First-principles data

C on Si's site next to Ti on Si's site in 4H-SiC in P63mc (4H polytype, charge -1, C1 symmetry, atom: the defect's C, with 4 C as neighbours) was studied in r2SCAN, where its single-atom spring constant k_max along the stiffest direction with all other atoms clamped equals 24.2 eV/Å², its intermediate principal value of the onsite force-constant tensor Φii (all other atoms clamped) equals 20.4 eV/Å² and its on-site IFC (softest axis, other atoms fixed) equals 19.7 eV/Å².
Within r2SCAN, a Mn atom occupying a Ga lattice site adjacent to a B atom occupying a Ga lattice site in gallium(III) nitride (charge 0, C1 symmetry, atom: the defect's B, with 4 N as neighbours) is found to have a single-atom spring constant k_max along the stiffest direction with all other atoms clamped of 17.6 eV/Å², an intermediate principal value of the onsite force-constant tensor Φii (all other atoms clamped) of 15.5 eV/Å² and an on-site IFC (softest axis, other atoms fixed) of 14.7 eV/Å².
Within r2SCAN, interstitial O adjacent to an Al atom occupying a Ga lattice site in beta-gallia (charge 0, at a 6-fold site of Ga and a 3-fold site of O, C1 symmetry, atom: the defect's O, with 1 O and 1 Ga as neighbours) is found to have a single-atom spring constant k_max along the stiffest direction with all other atoms clamped of 33.3 eV/Å², an intermediate principal value of the onsite force-constant tensor Φii (all other atoms clamped) of 11.9 eV/Å² and an on-site IFC (softest axis, other atoms fixed) of 3.33 eV/Å².
A N atom occupying an O lattice site adjacent to a Ga atom occupying an Al lattice site in sapphire (aluminium oxide) (charge +3, C1 symmetry, atom: the defect's N, with 2 O and 3 Al as neighbours) was studied in r2SCAN, where its single-atom spring constant k_max along the stiffest direction with all other atoms clamped equals 29.3 eV/Å², its intermediate principal value of the onsite force-constant tensor Φii (all other atoms clamped) equals 19.5 eV/Å² and its on-site IFC (softest axis, other atoms fixed) equals 17.7 eV/Å².
Within r2SCAN, B on Al's site next to a vacancy of N in wurtzite AlN in P63mc (charge 0, Cs symmetry, atom: the defect's B, with 3 N as neighbours) is found to have a single-atom spring constant k_max along the stiffest direction with all other atoms clamped of 15.9 eV/Å², an intermediate principal value of the onsite force-constant tensor Φii (all other atoms clamped) of 13.8 eV/Å² and an on-site IFC (softest axis, other atoms fixed) of 11.3 eV/Å².
H in an interstitial position adjacent to an O atom occupying a S lattice site in 2H-molybdenum(IV) sulfide (2H polytype, at the measured lattice, charge 0, Cs symmetry, atom: the defect's O, with 1 H and 3 Mo as neighbours) was studied in r2SCAN, where its single-atom spring constant k_max along the stiffest direction with all other atoms clamped equals 53.4 eV/Å², its intermediate principal value of the onsite force-constant tensor Φii (all other atoms clamped) equals 12.3 eV/Å² and its on-site IFC (softest axis, other atoms fixed) equals 8.57 eV/Å².